DFT results

Compound & System & Functional & Remark & Imaginary vibrational frequency of O in the fixed host (lowest of three modes) [cm⁻¹] & Frequency of the second-lowest of the three oxygen vibrational modes with the host held fixed [cm-1] & Vibration frequency of the stiffest of the three oxygen modes in a static host [cm-1] \\
\hline
an extra O atom in amorphous Mo2C & in one cell, at the highest saddle of the easiest endless path, with nearby atoms Mo 1.96, Mo 1.99, Mo 2.16, C 2.24, Mo 2.40 Å away & r2SCAN meta-GGA & a learned potential made the glass & 251 & 447 & 708 \\
an extra O atom in amorphous Ta50Si20N30 & in one cell, at the highest saddle of the easiest endless path, with nearby atoms Ta 1.96, Ta 1.96, Ta 1.97 Å away & r2SCAN meta-GGA & a learned potential made the glass & 172 & 678 & 748 \\